formula; system; functional; volume [Å³ per atom]
A15 Cr3Ge; -3% biaxial strain in the (001) plane; DFT-r2SCAN; 11